Calculated properties

Task: estimate the r2SCAN result for Fe14CoGa (space group Cmmm, #65).
Answer: formation energy -0.06 eV per atom

Q: What does r2SCAN give for Sc2Pt3Si2 (space group Pbam, #55)?
A: The formation energy is -1.27 eV per atom.

Task: estimate the r2SCAN result for tantalum monoboride (TaB) (space group I41/amd, #141).
Answer: formation energy -0.86 eV per atom

Task: estimate the r2SCAN result for yttrium dodecaboride (YB12) (space group Fm-3m, #225).
Answer: formation energy -0.27 eV per atom

Q: What does r2SCAN give for Ti2Ni3Cu3 (space group R32, #155)?
A: The formation energy is -0.26 eV per atom.

Q: What does r2SCAN+rVV10 give for BeZnGe2As4 (space group I-42m, #121)?
A: The formation energy is -0.21 eV per atom.

Task: estimate the r2SCAN result for ScZr2Sb (space group I-4, #82).
Answer: formation energy -0.61 eV per atom

Task: estimate the r2SCAN+rVV10 result for Zr2Te3 (space group C2/m, #12).
Answer: formation energy -1.03 eV per atom